DFT results

Formula & Case & Functional & Quadrupole coupling eQVzz/h of ⁶⁹Ga [MHz] & Net spin on the atom (in its Voronoi cell) [electrons] \\
\hline
wurtzite GaN & nitrogen on the gallium site, charge +3, spin 1/2, about Cs symmetry, nucleus: Ga with 4 N at 1.92 to 1.95 Å, 1.92 Å from the atom with the most spin, mean of 2 alike & r2SCAN on HSE06 geometries & -9.92 & -0.006 \\